Relaxed structures from a DFT study of the reaction N-H* + Si(OMe)4 → N-Si(OMe)3* + MeOH (first ligand exchange) on β-Si3N4(0001) with 6.0 NH2 and 6.0 NH per nm²

They can include metastable forms, forms that only their symmetry keeps from distorting, and reference structures, such as a clean host or a free molecule. Many lattices were held, and may come from another functional. Learned potentials proposed many of the starting structures, and made any amorphous part.

A slab (4 C, 57 H, 69 N, 4 O and 46 Si atoms), relaxed in r2SCAN+rVV10 with the first 60 atoms held:
180
Lattice="13.1581 0 0 -6.5791 11.3953 0 0 0 27.5" pbc="T T F"
H 10.907 0.976 6
H 6.859 1.361 6
H 1.971 1.461 6
H 4.328 4.775 6
H 0.28 5.159 6
H 8.55 5.26 6
H -2.251 8.573 6
H 6.859 8.958 6
H 1.971 9.058 6
H 4.546 1.866 6.36
H -0.657 2.727 6.36
H 9.269 3.005 6.359
H -2.033 5.664 6.36
H 5.922 6.525 6.36
H 2.689 6.803 6.359
H 4.546 9.463 6.36
H -0.657 10.323 6.36
H -3.89 10.602 6.359
N 8.772 0 7.197
Si 10.487 0.212 7.197
Si 7.731 1.379 7.197
Si 1.52 2.207 7.197
N -0.203 2.392 7.197
N 4.609 2.426 7.197
N 8.752 2.779 7.197
N 2.193 3.798 7.197
Si 3.908 4.011 7.197
Si 1.152 5.177 7.197
Si 8.099 6.006 7.197
N -1.97 6.225 7.197
N 6.376 6.191 7.197
N 2.173 6.577 7.197
N -4.386 7.597 7.197
Si -2.672 7.809 7.197
Si 7.731 8.975 7.197
Si 1.52 9.804 7.197
N -0.203 9.989 7.197
N 4.609 10.023 7.197
N -4.406 10.375 7.197
N 4.386 0 8.649
N 10.985 1.02 8.649
N 1.97 1.372 8.649
N 6.783 1.406 8.649
Si 5.059 1.591 8.649
Si -1.152 2.42 8.649
Si 9.251 3.586 8.649
N -2.193 3.799 8.649
N 4.406 4.818 8.649
N 0.203 5.205 8.649
N 8.549 5.171 8.649
Si -1.52 5.389 8.649
Si 5.427 6.218 8.649
Si 2.672 7.384 8.649
N 4.386 7.597 8.649
N -2.173 8.617 8.649
N 1.97 8.969 8.649
N 6.782 9.003 8.649
Si 5.059 9.188 8.649
Si -1.152 10.017 8.649
Si -3.908 11.183 8.649
N 8.77 0.001 10.126
Si 10.491 0.204 10.1
Si 7.737 1.393 10.105
Si 1.506 2.208 10.102
N -0.218 2.393 10.093
N 4.619 2.412 10.096
N 8.759 2.794 10.095
N 2.193 3.799 10.131
Si 3.914 3.996 10.101
Si 1.157 5.187 10.101
Si 8.087 6.007 10.101
N -1.962 6.213 10.093
N 6.361 6.19 10.094
N 2.18 6.59 10.092
N -4.386 7.597 10.127
Si -2.666 7.798 10.101
Si 7.74 8.987 10.101
Si 1.506 9.809 10.091
N -0.218 9.985 10.096
N 4.614 10.009 10.1
N -4.399 10.391 10.095
N 10.979 1.015 11.546
Si 2.674 7.393 11.548
N 1.967 8.975 11.545
N 1.954 1.379 11.556
N 6.798 1.42 11.559
Si 5.081 1.588 11.562
Si -1.164 2.413 11.553
Si 9.245 3.601 11.559
N -2.194 3.802 11.647
N 4.408 4.803 11.553
N 0.214 5.224 11.555
N 8.532 5.176 11.554
Si -1.507 5.388 11.555
Si 5.42 6.202 11.555
N -2.173 8.601 11.554
N 6.797 9.009 11.556
Si 5.079 9.183 11.558
Si -1.166 10.002 11.558
Si -3.91 11.202 11.556
N 4.389 0 11.652
N 4.39 7.594 11.653
N -0.156 2.428 12.931
N 4.568 2.46 12.939
N 8.748 2.731 12.941
N 6.424 6.213 12.937
N -2.014 6.255 12.937
N 2.176 6.53 12.939
N -0.153 9.99 12.936
N 4.568 10.068 12.925
N -4.407 10.329 12.939
Si 10.485 0.246 13.019
Si 7.712 1.375 13.039
Si 1.538 2.214 13.019
Si 3.898 4.026 13.017
Si 1.139 5.165 13.018
Si 8.12 6.005 13.018
Si -2.678 7.828 13.024
Si 7.732 8.961 13.014
Si 1.532 9.851 12.962
N 8.778 0.009 13.161
N 2.192 3.807 13.178
N 8.771 7.596 13.174
H 4.175 1.827 13.637
H 9.493 2.693 13.64
H -0.5 3.1 13.619
H -2.432 5.622 13.621
H 2.953 6.42 13.596
H 6.068 6.875 13.626
H -3.642 10.273 13.614
H -0.506 10.602 13.673
H 4.588 9.554 13.798
N 10.923 1.128 14.427
N 6.739 1.278 14.441
N 2.1 1.386 14.425
N 4.325 4.95 14.417
N 0.144 5.107 14.427
N 8.679 5.183 14.429
H 1.367 8.091 14.447
H 2.92 8.557 14.367
N -2.264 8.729 14.427
N 6.742 8.912 14.438
H 11.905 1.349 14.527
N 1.971 8.917 14.456
H 1.807 0.427 14.553
H 6.077 2.012 14.642
H 8.365 4.236 14.587
H 5.309 5.13 14.57
H -0.544 5.836 14.553
H -1.3 8.917 14.684
H 6.259 9.757 14.713
H -2.811 8.493 15.244
H 7.211 8.517 15.244
H 10.57 0.655 15.253
H 7.183 0.894 15.273
H 2.033 1.914 15.285
H 3.87 4.651 15.27
H 0.632 4.899 15.288
H 8.656 5.732 15.278
O 0.205 9.574 15.952
O 3.636 9.837 15.981
Si 1.912 9.693 16.2
H -1.19 11.019 16.445
O 1.708 11.293 16.675
H 5.461 10.224 16.832
C -0.724 10.118 16.865
H 4.893 8.543 17.004
C 4.576 9.594 17.002
H 8.942 1.771 17.147
H 0.351 7.381 17.118
H -1.513 9.381 17.063
H 10.217 0.538 17.176
C 9.163 0.729 17.399
O 2.077 8.524 17.37
H -0.264 10.391 17.821
C 1.053 7.708 17.894
H 4.187 9.819 18.002
H 1.52 6.827 18.345
H 9.017 0.591 18.479
H 0.48 8.227 18.671

A slab (4 C, 57 H, 69 N, 4 O and 46 Si atoms), relaxed in r2SCAN+rVV10 with the first 60 atoms held:
180
Lattice="13.1581 0 0 -6.5791 11.3953 0 0 0 27.5" pbc="T T F"
H 10.907 0.976 6
H 6.859 1.361 6
H 1.971 1.461 6
H 4.328 4.775 6
H 0.28 5.159 6
H 8.55 5.26 6
H -2.251 8.573 6
H 6.859 8.958 6
H 1.971 9.058 6
H 4.546 1.866 6.36
H -0.657 2.727 6.36
H 9.269 3.005 6.359
H -2.033 5.664 6.36
H 5.922 6.525 6.36
H 2.689 6.803 6.359
H 4.546 9.463 6.36
H -0.657 10.323 6.36
H -3.89 10.602 6.359
N 8.772 0 7.197
Si 10.487 0.212 7.197
Si 7.731 1.379 7.197
Si 1.52 2.207 7.197
N -0.203 2.392 7.197
N 4.609 2.426 7.197
N 8.752 2.779 7.197
N 2.193 3.798 7.197
Si 3.908 4.011 7.197
Si 1.152 5.177 7.197
Si 8.099 6.006 7.197
N -1.97 6.225 7.197
N 6.376 6.191 7.197
N 2.173 6.577 7.197
N -4.386 7.597 7.197
Si -2.672 7.809 7.197
Si 7.731 8.975 7.197
Si 1.52 9.804 7.197
N -0.203 9.989 7.197
N 4.609 10.023 7.197
N -4.406 10.375 7.197
N 4.386 0 8.649
N 10.985 1.02 8.649
N 1.97 1.372 8.649
N 6.783 1.406 8.649
Si 5.059 1.591 8.649
Si -1.152 2.42 8.649
Si 9.251 3.586 8.649
N -2.193 3.799 8.649
N 4.406 4.818 8.649
N 0.203 5.205 8.649
N 8.549 5.171 8.649
Si -1.52 5.389 8.649
Si 5.427 6.218 8.649
Si 2.672 7.384 8.649
N 4.386 7.597 8.649
N -2.173 8.617 8.649
N 1.97 8.969 8.649
N 6.782 9.003 8.649
Si 5.059 9.188 8.649
Si -1.152 10.017 8.649
Si -3.908 11.183 8.649
Si 10.49 0.202 10.102
Si 7.738 1.39 10.102
Si 1.505 2.209 10.101
N -0.219 2.391 10.094
N 4.616 2.414 10.093
N 8.763 2.789 10.091
N 2.192 3.8 10.13
Si 3.912 3.998 10.1
Si 1.159 5.191 10.101
Si 8.086 6.007 10.099
N -1.96 6.212 10.093
N 6.359 6.188 10.094
N 2.182 6.594 10.1
N -4.386 7.596 10.122
Si -2.666 7.797 10.1
Si 7.739 8.986 10.098
Si 1.506 9.803 10.106
N -0.218 9.986 10.094
N 4.613 10.008 10.095
N -4.401 10.39 10.092
N 2.191 11.393 10.13
N 8.534 5.17 11.547
N 6.794 9.01 11.548
N 4.383 0.002 11.641
N 10.983 1.005 11.554
N 1.953 1.38 11.554
N 6.794 1.425 11.553
Si 5.076 1.587 11.555
Si -1.164 2.405 11.557
Si 9.252 3.6 11.551
N -2.188 3.8 11.644
N 4.403 4.804 11.555
N 0.219 5.225 11.556
Si -1.503 5.388 11.556
Si 5.418 6.203 11.556
Si 2.669 7.399 11.564
N -2.173 8.602 11.55
N 1.954 8.972 11.574
Si 5.078 9.185 11.553
Si -1.169 10.007 11.552
Si -3.914 11.201 11.552
N 4.388 7.596 11.659
N -0.16 2.407 12.939
N 4.564 2.453 12.936
N 8.76 2.727 12.93
N 6.422 6.203 12.939
N -2.007 6.258 12.938
N -0.167 10.015 12.928
N 4.576 10.066 12.929
N -4.413 10.328 12.93
Si 10.471 0.235 13.023
Si 7.719 1.375 13.02
Si 1.534 2.206 13.018
Si 3.894 4.019 13.013
Si 1.139 5.159 13.021
Si 8.12 6.001 13.008
N 2.176 6.532 12.965
Si -2.685 7.827 13.014
Si 7.728 8.958 13.008
Si 1.523 9.825 13.023
N 8.764 0.006 13.166
N 2.19 3.799 13.181
N 8.77 7.589 13.151
H 4.167 1.819 13.63
H 9.512 2.68 13.619
H -0.513 3.067 13.633
H -2.431 5.625 13.618
H 2.969 6.412 13.601
H 6.102 6.91 13.603
H -3.655 10.273 13.612
H 4.314 9.445 13.687
H -0.532 10.626 13.658
N 10.88 1.119 14.445
N 6.741 1.336 14.436
N 2.1 1.375 14.427
N 4.332 4.934 14.418
N 0.13 5.077 14.419
N 8.691 5.175 14.415
H 1.768 7.992 14.382
N -2.308 8.729 14.426
N 6.765 8.853 14.424
H 5.318 5.137 14.53
N 1.945 8.994 14.521
H 1.774 0.426 14.555
H 11.859 1.279 14.638
H 6.105 2.106 14.588
H 8.386 4.223 14.562
H -0.54 5.821 14.564
H -1.366 8.996 14.679
H 6.081 9.544 14.694
H -2.844 8.472 15.244
H 7.232 8.477 15.236
H 10.382 0.775 15.258
H 7.251 1.087 15.276
H 2.015 1.911 15.282
H 3.926 4.589 15.28
H 0.605 4.821 15.273
H 8.659 5.716 15.269
H 3.729 8.737 15.474
O -0.153 9.96 15.922
Si 1.438 9.601 16.041
H 5.348 7.059 16.079
O 4.409 8.922 16.147
H -1.76 11.123 16.395
O 2.195 10.967 16.5
H 1.446 6.551 16.561
C 4.782 7.704 16.764
H -0.09 7.386 16.883
C -0.897 10.673 16.894
H 3.907 7.153 17.13
C 0.947 7.267 17.225
O 1.642 8.503 17.24
H 6.282 0.072 17.352
H 4.06 11.075 17.384
H 5.413 7.953 17.621
H -1.246 9.997 17.684
C 3.006 11.162 17.654
H 9.38 0.767 18.043
H 0.941 6.863 18.24
H 2.784 10.418 18.424

A slab (4 C, 57 H, 69 N, 4 O and 46 Si atoms), relaxed in r2SCAN+rVV10 with the first 60 atoms held:
180
Lattice="13.1581 0 0 -6.5791 11.3953 0 0 0 27.5" pbc="T T F"
H 10.907 0.976 6
H 6.859 1.361 6
H 1.971 1.461 6
H 4.328 4.775 6
H 0.28 5.159 6
H 8.55 5.26 6
H -2.251 8.573 6
H 6.859 8.958 6
H 1.971 9.058 6
H 4.546 1.866 6.36
H -0.657 2.727 6.36
H 9.269 3.005 6.359
H -2.033 5.664 6.36
H 5.922 6.525 6.36
H 2.689 6.803 6.359
H 4.546 9.463 6.36
H -0.657 10.323 6.36
H -3.89 10.602 6.359
N 8.772 0 7.197
Si 10.487 0.212 7.197
Si 7.731 1.379 7.197
Si 1.52 2.207 7.197
N -0.203 2.392 7.197
N 4.609 2.426 7.197
N 8.752 2.779 7.197
N 2.193 3.798 7.197
Si 3.908 4.011 7.197
Si 1.152 5.177 7.197
Si 8.099 6.006 7.197
N -1.97 6.225 7.197
N 6.376 6.191 7.197
N 2.173 6.577 7.197
N -4.386 7.597 7.197
Si -2.672 7.809 7.197
Si 7.731 8.975 7.197
Si 1.52 9.804 7.197
N -0.203 9.989 7.197
N 4.609 10.023 7.197
N -4.406 10.375 7.197
N 4.386 0 8.649
N 10.985 1.02 8.649
N 1.97 1.372 8.649
N 6.783 1.406 8.649
Si 5.059 1.591 8.649
Si -1.152 2.42 8.649
Si 9.251 3.586 8.649
N -2.193 3.799 8.649
N 4.406 4.818 8.649
N 0.203 5.205 8.649
N 8.549 5.171 8.649
Si -1.52 5.389 8.649
Si 5.427 6.218 8.649
Si 2.672 7.384 8.649
N 4.386 7.597 8.649
N -2.173 8.617 8.649
N 1.97 8.969 8.649
N 6.782 9.003 8.649
Si 5.059 9.188 8.649
Si -1.152 10.017 8.649
Si -3.908 11.183 8.649
N 8.773 0 10.128
Si 10.494 0.2 10.101
Si 7.739 1.39 10.101
Si 1.506 2.208 10.101
N -0.219 2.392 10.093
N 4.617 2.413 10.094
N 8.76 2.793 10.095
N 2.193 3.799 10.133
Si 3.914 3.998 10.101
Si 1.159 5.189 10.102
Si 8.085 6.006 10.102
N -1.962 6.211 10.094
N 6.361 6.191 10.094
N 2.181 6.59 10.094
N -4.386 7.597 10.134
Si -2.665 7.797 10.101
Si 7.738 8.988 10.102
Si 1.507 9.805 10.1
N -0.219 9.988 10.093
N 4.618 10.01 10.094
N -4.398 10.389 10.095
N 4.388 0.001 11.647
N 10.994 1 11.553
N 1.954 1.376 11.555
N 6.796 1.421 11.554
Si 5.078 1.589 11.556
Si -1.163 2.407 11.554
Si 9.244 3.6 11.558
N 10.964 3.797 11.648
N 4.412 4.802 11.555
N 0.214 5.22 11.556
N 8.53 5.175 11.557
Si -1.506 5.384 11.555
Si 5.416 6.208 11.555
Si 2.667 7.4 11.554
N 4.386 7.597 11.647
N -2.167 8.6 11.556
N 1.952 8.972 11.553
N 6.795 9.019 11.557
Si 5.073 9.184 11.555
Si -1.162 10.006 11.554
Si -3.91 11.199 11.555
N -0.151 2.429 12.931
N 4.563 2.455 12.936
N 8.75 2.727 12.942
N -2.022 6.248 12.937
N 6.421 6.224 12.938
N 2.174 6.526 12.938
N -0.158 10.017 12.937
N 4.556 10.046 12.937
N -4.399 10.321 12.938
Si 10.476 0.228 13.019
Si 7.721 1.361 13.021
Si 1.541 2.213 13.015
Si 3.9 4.027 13.017
Si 1.145 5.163 13.017
Si 8.115 6.009 13.018
Si -2.683 7.822 13.016
Si 7.725 8.962 13.017
Si 1.538 9.808 13.013
N 8.772 0.001 13.171
N 2.195 3.803 13.183
N -4.387 7.598 13.187
H 4.149 1.822 13.622
H 9.518 2.662 13.614
H -0.491 3.11 13.612
H -2.446 5.614 13.616
H 2.934 6.478 13.62
H 6.081 6.903 13.619
H 4.126 9.413 13.612
H -3.64 10.274 13.619
H -0.486 10.721 13.602
N 10.932 1.138 14.406
N 6.723 1.271 14.421
N 2.099 1.378 14.423
N 4.341 4.932 14.424
N 0.141 5.094 14.424
N 8.672 5.171 14.428
N -2.228 8.721 14.425
N 6.718 8.904 14.426
N 2.088 8.985 14.431
H 1.785 0.424 14.544
H 11.914 1.358 14.507
H 8.362 4.212 14.53
H -0.532 5.84 14.545
H -1.24 8.923 14.519
H 6.052 9.66 14.527
H 6.054 2.005 14.6
H 5.324 5.13 14.554
H 1.773 8.031 14.553
H 7.169 0.916 15.259
H 10.522 0.856 15.288
H 2.01 1.908 15.281
H 3.913 4.602 15.28
H 0.641 4.9 15.282
H 8.555 5.693 15.287
H -2.615 8.354 15.285
H 7.229 8.744 15.285
H 1.934 9.539 15.267
H 4.082 9.348 16.071
H -0.675 10.518 16.33
H 8.47 2.37 16.41
H 10.111 3.031 16.535
H 5.161 10.555 16.826
O 1.232 11.063 16.825
H 0.31 9.205 17.025
C 4.514 9.692 17.016
C 9.354 2.441 17.053
C 0.071 10.273 17.09
O 9.908 1.149 17.31
H 5.109 8.884 17.445
Si 2.474 11.275 17.858
H 9.081 2.932 17.992
O 3.493 10.023 17.958
H -0.33 10.494 18.082
O 8.395 0.1 19.325
H 9.905 1.025 20.426
C 9.192 0.197 20.501
H 3.165 10.664 20.673
H 8.524 0.382 21.344

A slab (4 C, 57 H, 69 N, 4 O and 46 Si atoms), relaxed in r2SCAN+rVV10 with the first 60 atoms held:
180
Lattice="13.1581 0 0 -6.5791 11.3953 0 0 0 27.5" pbc="T T F"
H 10.907 0.976 6
H 6.859 1.361 6
H 1.971 1.461 6
H 4.328 4.775 6
H 0.28 5.159 6
H 8.55 5.26 6
H -2.251 8.573 6
H 6.859 8.958 6
H 1.971 9.058 6
H 4.546 1.866 6.36
H -0.657 2.727 6.36
H 9.269 3.005 6.359
H -2.033 5.664 6.36
H 5.922 6.525 6.36
H 2.689 6.803 6.359
H 4.546 9.463 6.36
H -0.657 10.323 6.36
H -3.89 10.602 6.359
N 8.772 0 7.197
Si 10.487 0.212 7.197
Si 7.731 1.379 7.197
Si 1.52 2.207 7.197
N -0.203 2.392 7.197
N 4.609 2.426 7.197
N 8.752 2.779 7.197
N 2.193 3.798 7.197
Si 3.908 4.011 7.197
Si 1.152 5.177 7.197
Si 8.099 6.006 7.197
N -1.97 6.225 7.197
N 6.376 6.191 7.197
N 2.173 6.577 7.197
N -4.386 7.597 7.197
Si -2.672 7.809 7.197
Si 7.731 8.975 7.197
Si 1.52 9.804 7.197
N -0.203 9.989 7.197
N 4.609 10.023 7.197
N -4.406 10.375 7.197
N 4.386 0 8.649
N 10.985 1.02 8.649
N 1.97 1.372 8.649
N 6.783 1.406 8.649
Si 5.059 1.591 8.649
Si -1.152 2.42 8.649
Si 9.251 3.586 8.649
N -2.193 3.799 8.649
N 4.406 4.818 8.649
N 0.203 5.205 8.649
N 8.549 5.171 8.649
Si -1.52 5.389 8.649
Si 5.427 6.218 8.649
Si 2.672 7.384 8.649
N 4.386 7.597 8.649
N -2.173 8.617 8.649
N 1.97 8.969 8.649
N 6.782 9.003 8.649
Si 5.059 9.188 8.649
Si -1.152 10.017 8.649
Si -3.908 11.183 8.649
N 8.773 0 10.132
Si 10.495 0.2 10.102
Si 7.739 1.39 10.101
Si 1.506 2.207 10.102
N -0.219 2.391 10.095
N 4.617 2.413 10.094
N 8.76 2.791 10.094
N 2.193 3.798 10.131
Si 3.914 3.999 10.101
Si 1.158 5.188 10.101
Si 8.085 6.007 10.101
N -1.963 6.212 10.093
N 6.361 6.19 10.094
N 2.181 6.589 10.093
N -4.386 7.597 10.132
Si -2.665 7.798 10.101
Si 7.738 8.988 10.102
Si 1.507 9.804 10.101
N -0.218 9.99 10.092
N 4.618 10.01 10.095
N -4.399 10.389 10.095
N 4.385 0.002 11.645
N 10.994 1 11.558
N 1.95 1.374 11.557
N 6.795 1.423 11.555
Si 5.075 1.588 11.555
Si -1.162 2.408 11.558
Si 9.246 3.601 11.555
N 10.965 3.797 11.646
N 4.414 4.8 11.555
N 0.214 5.217 11.554
N 8.529 5.173 11.555
Si -1.506 5.384 11.554
Si 5.417 6.207 11.555
Si 2.669 7.399 11.553
N 4.387 7.596 11.646
N -2.167 8.602 11.553
N 1.953 8.972 11.554
N 6.795 9.019 11.558
Si 5.074 9.184 11.557
Si -1.163 10.009 11.553
Si -3.912 11.197 11.557
N -0.158 2.425 12.941
N 4.564 2.451 12.94
N 8.755 2.726 12.939
N -2.026 6.247 12.931
N 6.421 6.218 12.939
N 2.184 6.514 12.931
N -0.156 10.031 12.931
N 4.556 10.045 12.941
N -4.398 10.318 12.941
Si 10.476 0.225 13.019
Si 7.725 1.363 13.014
Si 1.537 2.209 13.018
Si 3.896 4.023 13.014
Si 1.143 5.159 13.017
Si 8.116 6.008 13.014
Si -2.681 7.825 13.015
Si 7.725 8.959 13.019
Si 1.537 9.807 13.015
N 8.773 0.001 13.179
N 2.194 3.797 13.177
N -4.386 7.596 13.177
H 4.134 1.817 13.616
H 9.518 2.67 13.616
H -0.488 3.113 13.621
H -2.44 5.616 13.618
H 2.944 6.464 13.61
H 6.088 6.906 13.617
H 4.126 9.414 13.621
H -3.64 10.264 13.624
H -0.494 10.708 13.617
N 10.916 1.133 14.425
N 6.728 1.294 14.428
N 2.104 1.375 14.423
N 4.336 4.924 14.428
N 0.144 5.107 14.425
N 8.672 5.177 14.43
N -2.22 8.713 14.425
N 6.721 8.886 14.426
N 2.079 8.957 14.419
H 1.799 0.419 14.546
H 11.897 1.347 14.546
H 8.356 4.222 14.548
H 5.321 5.126 14.546
H -0.517 5.872 14.508
H 1.753 7.998 14.466
H -1.226 8.915 14.47
H 6.044 9.628 14.544
H 6.057 2.042 14.551
H 10.504 0.784 15.281
H 7.251 1.122 15.277
H 2.019 1.906 15.28
H 3.932 4.553 15.28
H 0.688 5.053 15.279
H 8.551 5.713 15.281
H -2.483 8.211 15.268
H 7.233 8.713 15.282
H 1.817 9.432 15.277
H -2.334 5.097 16.208
H 3.134 6.812 16.181
H -1.661 9.936 16.733
O -1.353 6.8 16.793
O 0.164 8.974 17.009
C -1.86 5.5 17.105
O 1.279 6.607 17.053
C 2.633 7.053 17.122
H -0.269 10.972 17.087
H 2.691 8.135 17.273
C -0.749 10.023 17.33
H -1.059 4.82 17.413
Si -0.043 7.436 17.497
H -2.594 5.576 17.913
H 3.145 6.544 17.945
H -1.005 10.01 18.396
O -0.305 7.362 19.108
H 1.225 8.611 19.794
C 0.723 7.667 20.039
H 1.473 6.869 20.069
H 0.27 7.76 21.028

A slab (4 C, 57 H, 69 N, 4 O and 46 Si atoms), relaxed in r2SCAN+rVV10 with the first 60 atoms held:
180
Lattice="13.1581 0 0 -6.5791 11.3953 0 0 0 27.5" pbc="T T F"
H 10.907 0.976 6
H 6.859 1.361 6
H 1.971 1.461 6
H 4.328 4.775 6
H 0.28 5.159 6
H 8.55 5.26 6
H -2.251 8.573 6
H 6.859 8.958 6
H 1.971 9.058 6
H 4.546 1.866 6.36
H -0.657 2.727 6.36
H 9.269 3.005 6.359
H -2.033 5.664 6.36
H 5.922 6.525 6.36
H 2.689 6.803 6.359
H 4.546 9.463 6.36
H -0.657 10.323 6.36
H -3.89 10.602 6.359
N 8.772 0 7.197
Si 10.487 0.212 7.197
Si 7.731 1.379 7.197
Si 1.52 2.207 7.197
N -0.203 2.392 7.197
N 4.609 2.426 7.197
N 8.752 2.779 7.197
N 2.193 3.798 7.197
Si 3.908 4.011 7.197
Si 1.152 5.177 7.197
Si 8.099 6.006 7.197
N -1.97 6.225 7.197
N 6.376 6.191 7.197
N 2.173 6.577 7.197
N -4.386 7.597 7.197
Si -2.672 7.809 7.197
Si 7.731 8.975 7.197
Si 1.52 9.804 7.197
N -0.203 9.989 7.197
N 4.609 10.023 7.197
N -4.406 10.375 7.197
N 4.386 0 8.649
N 10.985 1.02 8.649
N 1.97 1.372 8.649
N 6.783 1.406 8.649
Si 5.059 1.591 8.649
Si -1.152 2.42 8.649
Si 9.251 3.586 8.649
N -2.193 3.799 8.649
N 4.406 4.818 8.649
N 0.203 5.205 8.649
N 8.549 5.171 8.649
Si -1.52 5.389 8.649
Si 5.427 6.218 8.649
Si 2.672 7.384 8.649
N 4.386 7.597 8.649
N -2.173 8.617 8.649
N 1.97 8.969 8.649
N 6.782 9.003 8.649
Si 5.059 9.188 8.649
Si -1.152 10.017 8.649
Si -3.908 11.183 8.649
N 8.774 0 10.13
Si 10.495 0.201 10.101
Si 7.74 1.39 10.1
Si 1.506 2.209 10.101
N -0.219 2.392 10.094
N 4.617 2.413 10.091
N 8.761 2.792 10.094
N 2.193 3.799 10.131
Si 3.914 3.999 10.105
Si 1.159 5.188 10.103
Si 8.083 6.007 10.101
N -1.961 6.212 10.094
N 6.358 6.19 10.096
N 2.181 6.591 10.095
N -4.386 7.597 10.133
Si -2.665 7.797 10.101
Si 7.738 8.988 10.101
Si 1.507 9.805 10.1
N -0.218 9.987 10.093
N 4.617 10.009 10.095
N -4.4 10.39 10.094
Si 5.075 1.584 11.548
N 10.992 1.004 11.555
N 1.952 1.378 11.554
N 6.796 1.416 11.552
Si -1.159 2.409 11.557
Si 9.249 3.602 11.554
N -2.191 3.799 11.648
N 4.41 4.795 11.562
N 0.218 5.222 11.559
N 8.531 5.174 11.554
Si -1.502 5.387 11.556
Si 5.412 6.2 11.559
Si 2.666 7.401 11.554
N -2.165 8.598 11.555
N 1.952 8.974 11.556
N 6.793 9.018 11.555
Si 5.074 9.185 11.556
Si -1.163 10.006 11.553
Si -3.912 11.201 11.554
N -2.193 11.393 11.64
N 4.385 7.596 11.656
N -0.152 2.422 12.938
N 4.567 2.445 12.924
N 8.755 2.727 12.935
N 6.426 6.228 12.936
N -2.025 6.25 12.937
N 2.169 6.526 12.938
N -0.161 10.022 12.939
N 4.56 10.052 12.938
N -4.403 10.322 12.934
Si 10.474 0.231 13.017
Si 7.721 1.369 13.016
Si 1.544 2.211 13.02
Si 3.905 4.012 13.039
Si 1.143 5.156 13.027
Si 8.119 6.008 13.015
Si -2.684 7.826 13.015
Si 7.727 8.962 13.012
Si 1.534 9.812 13.014
N 8.769 0.005 13.181
N 2.197 3.802 13.186
N -4.387 7.598 13.182
H 4.185 1.816 13.63
H 9.514 2.677 13.616
H -0.486 3.108 13.618
H -2.46 5.616 13.61
H 2.896 6.546 13.648
H 6.103 6.926 13.606
H 4.125 9.422 13.615
H -3.645 10.277 13.617
H -0.491 10.72 13.609
N 10.915 1.135 14.422
N 6.721 1.306 14.425
N 2.105 1.369 14.417
N 0.133 5.093 14.42
N 8.68 5.175 14.422
N -2.248 8.736 14.418
N 6.721 8.901 14.423
N 2.098 8.985 14.423
H 8.368 4.22 14.547
N 4.43 4.74 14.494
H 5.366 5.121 14.518
H -0.578 5.808 14.502
H -1.274 8.982 14.531
H 6.068 9.668 14.534
H 1.786 0.421 14.559
H 11.893 1.355 14.551
H 6.066 2.065 14.565
H 1.81 8.027 14.568
H 3.802 5.237 15.111
H 10.48 0.827 15.281
H 7.228 1.102 15.276
H 2.089 1.909 15.271
H 0.589 4.919 15.307
H 8.595 5.705 15.28
H -2.658 8.404 15.281
H 7.239 8.735 15.278
H 2.026 9.522 15.277
H 4.575 7.595 15.424
H 0.037 7.694 15.982
H 2.663 3.753 16.379
O 3.058 6.638 16.419
C 4.181 7.525 16.438
H 3.886 8.526 16.766
C -0.241 7.571 17.034
H -0.851 6.667 17.132
H 4.954 7.138 17.109
H 1.375 2.92 17.298
C 2.089 3.746 17.312
H -0.826 8.437 17.348
O 1.345 4.955 17.463
Si 2.081 6.389 17.695
O 0.911 7.498 17.869
H 2.782 3.605 18.149
O 3.017 6.443 19.019
C 2.477 6.392 20.335
H 1.878 5.485 20.481
H 1.848 7.266 20.53
H 3.309 6.381 21.039
